crystal, space group, theory, result
KAlSi3O8, "P-1, No. 2", r²SCAN, d_NN(Si–O) 1.59 Å; d_NN(Al–O) 1.74 Å; d_NN(K–O) 2.76 Å
LaNiPdSnAs, "P4/nmm, No. 129", r²SCAN, d_NN(Ni–As) 2.42 Å; d_NN(Ni–Sn) 2.59 Å; d_NN(Pd–Sn) 2.68 Å; d_NN(La–As) 3.19 Å
V3Ni2Rh3, "Pmmm, No. 47", r²SCAN, d_NN(Ni–Rh) 2.58 Å; d_NN(V–Rh) 2.58 Å; V–V nearest-neighbor distance 2.60 Å
Zr3CN2, "Immm, No. 71", r²SCAN, d_NN(Zr–C) 2.30 Å; d_NN(Zr–N) 2.31 Å
hP12-tungsten diboride, "P63/mmc, No. 194", r²SCAN, B–B nearest-neighbor distance 1.74 Å; d_NN(W–B) 2.22 Å
LiNiPt2O6, C2/m, r²SCAN+U, d_NN(Ni–O) 1.93 Å; d_NN(Pt–O) 1.99 Å; d_NN(Li–O) 2.17 Å
Pt3InGa2, "P21/m, No. 11", r²SCAN, d_NN(Pt–Ga) 2.51 Å; d_NN(Pt–In) 2.76 Å
FeTaSe3, "Cmc21, No. 36", r²SCAN+rVV10, d_NN(Fe–Se) 2.36 Å; d_NN(Ta–Se) 2.49 Å